Simulation summary

gaseous Al(OiPr)2⁺, singlet, rearranged, cation of: diisopropoxoaluminium
functional: ωB97X-D3(BJ)
d_min(Al–O): 1.620 Å

Ir(111) surface with a 1/4 ML (2×2) oxygen overlayer in fcc hollow sites, Cl atom (in CH3Cl2Si; bonded to Si, and to Ir of the surface) of reacted SiMeCl3 (split into CH3Cl2Si (on Ir and O) and Cl (on Ir)), areal coverage of 0.98 per square nanometer
functional: r2SCAN on r2SCAN+rVV10 geometries
remark: other products may be lower
Bader atomic charge q(Cl) in the electronic ground state: -0.63 e
Q_Bader of Cl (final state, incl. core-hole charge): -0.06 e
increase in the adsorbate's Bader electron population with the core hole (an overestimate of the charge transfer): 0.47

a single S adatom on graphene
functional: DFT-PBEsol
remark: the same calculation in r2SCAN+rVV10 missed its lab check on barriers
Ed (hopping, easiest direction): 0.396 eV

HfZrO4 (space group P21), Ti on Zr's site, an ordered alloy
functional: DD-RSH-CAM
remark: this method missed its lab check
lower limit of the stable charge states: -2 e

gas-phase ion-pair formation e⁻ + phenol → C6H5O⁺ (SMILES Oc1[c]cccc1) + H⁻ + e⁻
functional: CCSD(T)//ωB97X-D3(BJ)
remark: not checked against measurements
thermodynamic threshold energy at 0 K: 12.69 eV

transition state 2 for aqueous-phase rupture of the Ge–O bond by F⁻ in a GeF3-OGe(OH)3 cluster representing GeO2, 3 further explicit waters, etchant at 1 mol/L, associative path; at this point: Ge-O forms
functional: B3LYP-D4/C-PCM
d(Ge–O) for the bond to the leaving group: 1.799 Å
magnitude of the imaginary wavenumber: 86 cm-1
internuclear distance of the nascent Ge–O bond: 2.987 Å
attack angle relative to the bond to the leaving group: 72 °

amorphous oxide of In and Zn in the atomic ratio 1:3, Zn atom (bonded to 4 O; 3.78 Å from the defect) at an O vacancy holding one H (charge +1; as H on metal; the missing O was bonded to 1 In and 3 Zn; nearest metals Zn at 2.0 Å, Zn at 2.0 Å, In at 2.4 Å, Zn at 2.4 Å and Zn at 3.2 Å)
functional: DFT-r2SCAN
remark: not checked against measurements; a learned potential made the glass; without the cell's charged background, about 0.2 eV higher per unit of positive charge; with the core hole its sign may differ
initial-state Zn 1s binding energy relative to the average for zinc in the defect-free film: -0.12 eV
initial-state ΔBE(Zn 1s) vs. the same atom without the defect: 0.03 eV

SiH3(NiPr2) at the H-terminated 4H-SiC(0001) surface, one H atom per topmost Si, coverage 1.02 × 10¹⁴ cm⁻², molecular state
functional: r2SCAN+rVV10
Bader charge on the adsorbate (net, positive for electron loss): -0.02 e
adsorption-induced vacuum level shift: 0.39 eV

amorphous Si3N4 surface carrying 4.3 × 10¹⁴ NH2/cm² and 4.3 × 10¹⁴ NH/cm², band of the bend of NH bonded to two Si (the 2nd highest in wavenumber of 3 such; 3 modes per cell), computational cell 1.2 nm² in area
functional: rev-vdW-DF2
remark: not checked against measurements; one small patch, and a learned potential made the glass
out-of-plane IR intensity per cell: 24 km/mol

the reaction SiI2N(C(CH3)(NCH(CH3)2))(CH(CH3)2)* → SiIN(C(CH3)(NCH(CH3)2))(CH(CH3)2)* + I* on Co/Si-terminated CoSi(100)
functional: harmonic transition-state theory on rev-vdW-DF2
remark: this method missed its lab check on barriers; close to its periodic image, so may depend on the cell's size; no saddle, as the path falls straight to the products
log₁₀ of the forward rate constant kf (s⁻¹) at 200 °C: 12.5
log₁₀ of the forward rate constant kf (s⁻¹) at 300 °C: 12.6
log₁₀ of the forward rate constant kf (s⁻¹) at 400 °C: 12.7
log10 of the reverse reaction rate per site in s⁻¹ at unit coverages and 300 °C: 6.6

alpha-aluminum oxide, H interstitial (H_i), defects of charge +1, no scattering by free electrons or holes, mean over crystal directions
functional: HSE06 (partly with r2SCAN force constants) + T-matrix and Boltzmann transport
remark: the same calculation in r2SCAN missed its lab check on dopants that give free carriers; the defect's scattering is probably a little low
lattice heat conductivity for 1 × 10¹⁷ defects per cubic centimetre at 300 K: 37.3 W/(m K)
κph (T = 300 K, n_def = 1 × 10¹⁸ cm⁻³): 37.3 W/(m K)
lattice thermal conductivity κl (300 K, 1e19 defects/cm³): 37.0 W/(m K)
lattice thermal conductivity κL (300 K, 1e20 defects/cm³): 34.5 W/(m K)
lattice part of the thermal conductivity at 300 K with 1 × 10²¹ defects per cm³: 24.5 W/(m K)

H2S on clean IrO2(110), coverage 0.83 × 10¹⁴ cm⁻², molecular state
functional: RPBE
remark: the same calculation in r2SCAN+rVV10 missed its lab check; the thin slab distorts; at best metastable, as a reacted form is lower in r2SCAN+rVV10
E_ads (negative for stable adsorption): -1.30 eV

amorphous Ga-Zn oxide (Ga:Zn = 1:5), interstitial H (charge 0; as H on metal; nearest metals Zn at 1.7 Å, Zn at 1.7 Å, Zn at 2.4 Å, Ga at 3.0 Å and Ga at 3.3 Å)
functional: DFT-r2SCAN
remark: not checked against measurements; a learned potential made the glass; this form is never the stable one in HSE06
overall ESR hyperfine broadening from In, Ga and H nuclei (standard deviation σ): 10.2 mT
root-mean-square width of the entire electron spin resonance spectrum arising from indium, gallium and hydrogen hyperfine interactions (neglecting the nucleus that broadens it most): 1.3 mT
participation ratio (PR) of the spin density as a fraction of a roughly 150-atom cell: 0.068

w-ZnO:Sr with Sr at 25% of cation sites, zero stress, single Zn36Sr12O48 SQS, monodomain state
functional: r2SCAN+rVV10
remark: not checked against measurements
piezoelectric stress constant e33: 1.37 C/m²
piezoelectric stress constant e31: -0.78 C/m²
piezoelectric stress constant e15: -0.62 C/m²
effective thin-film piezoelectric coefficient e31,f: -1.56 C/m²

shandite-type Sn2Ni3S2 (space group R-3m), r2SCAN-optimized geometry
functional: r2SCAN + Boltzmann transport with a constant mean free path
remark: not checked against measurements
transverse orbital magnetoresistance Δρ/ρ at Bλ = 100 T nm (averaged over three axes): 2.0 %
transverse orbital magnetoresistance Δρ/ρ at Bλ = 1000 T nm (averaged over three axes): 50 %
longitudinal orbital MR (three-axis average, field × mean free path = 100 T nm): 1.6 %
longitudinal orbital MR (three-axis average, field × mean free path = 1000 T nm): 25 %

Mo(110)-(2×1)-O (θ = 1/2, 3-fold hollow sites), C atom (bonded to 3 C) of intact adsorbed benzaldehyde, areal coverage of 0.89 per square nanometer
functional: PBEsol ΔSCF on r2SCAN+rVV10 geometries
remark: not checked against measurements
core-level C 1s binding-energy shift (relative to C bonded to 3 C in gaseous benzaldehyde, after adding the adsorbate-free surface's work function): -1.55 eV

amorphous oxide of In and Ga in the atomic ratio 1:2, O atom (bonded to 2 In and 1 Ga at 2.01 to 2.11 Å), non-defective cell, melt-quench realization 1
functional: HSE06 on r2SCAN geometries
remark: such values missed their lab check; a learned potential made the glass
¹⁷O quadrupole coupling constant (C_Q): 5.35 MHz

acid hydrolysis of the Sn–O bond in the SnO2 cluster model Sn(OH)3-OSn(OH)3 by aqueous H3O⁺, 6 extra explicit H2O, [etchant] = 1 M, hydrolysis pathway
functional: r2SCAN-D4/SMD//B3LYP-D4
remark: this method missed its lab check; the change with temperature is unreliable; the metal has fewer neighbors than in many solids, so may react far more easily than its film; the metal may hold too few waters; ωB97M-V's barriers on metals are below measured ones; forms with a further bridge, which can be much lower, were left out
log10 of the per-bond transition state theory rate in s⁻¹ at 80 °C in 1 M etchant: 6.3
log10 of the per-bond transition state theory rate in s⁻¹ at 160 °C in 1 M etchant: 7.6

Ag at the symmetric tilt GB in hcp Ru with boundary plane (10-12) and tilt axis [1-210], 1.46 solutes per nm² of boundary
functional: DFT-r2SCAN
remark: this method missed its lab check
solute segregation energy from its most stable site in bulk Ru to the most favourable segregation site (negative for exothermic segregation): -0.64 eV

single Pt atom on freestanding pristine monolayer 1T-SnS2
functional: r2SCAN+rVV10
remark: this method missed its lab check
binding energy at the most stable site, relative to the free atom (positive = bound): 4.97 eV
transition-state energy for penetration relative to the free atom: -2.69 eV
relative energy of the deepest site (zero: Pt atom in its bulk): 1.14 eV
ΔETS for passing through the sheet (ref. bulk Pt): 3.42 eV

m-HfO2(-111) fluorinated to 18.3 F per nm², ligand transfer F* + Zn(C2H5)2 → C2H5* + ZnF(C2H5), which hands C2H5 to a top Hf atom (originally bonded to 5 F and 3 O), periodic surface cell, 1.31 nm² in area
functional: r2SCAN+rVV10
remark: not checked against measurements; the starting site has a lower form; the surface is metastable, as it has a lower form
pre-reaction adsorption energy, negative for a bound state: -0.58 eV
energy of reaction between the separated reactants and the separated products: 1.08 eV
reaction energy from the separated reactants to the adsorbed products, before desorption: -0.55 eV
desorption energy (E_des) of the gas-phase product: 1.62 eV

[Ge(HPO4)(OH)3]⁻ in aqueous solution, tetrahedral, singlet, ligand bound by 1 phosphoryl O, protonated at phosphoryl O; ligand, in any protonation state: phosphate
functional: B3LYP-D4/C-PCM with no outer waters
bond length from Ge to the ligand's phosphoryl O: 1.788 Å
shortest Ge–O(hydroxide) distance: 1.764 Å
maximum Ge–OH bond distance: 1.773 Å

gaseous GeCl2(thf), thf: tetrahydrofuran
functional: PBE0-D3(BJ)
molecular dipole moment: 5.56 D
E_HOMO: -7.19 eV
calculated frontier orbital energy gap: 6.30 eV
zero point energy: 319.4 kJ/mol
S° at T = 298 K: 427 J/(mol K)
harmonic wavenumber of the most intense infrared absorption: 336 cm-1

trigonal Te (space group P3121), N on Te's site, in the growth that favours it most, with chemical potentials relative to the elements of -1.03 eV for N and 0 eV for Te
functional: r2SCAN+rVV10 with HSE06 band edges
remark: an unsure finite-size correction; not checked against measurements
ΔEf(q = +1) with the Fermi energy at the VBM: 4.15 eV
ΔEf(q = -1) with the Fermi energy at the VBM: 4.09 eV
defect formation enthalpy with the Fermi energy at midgap: 3.78 eV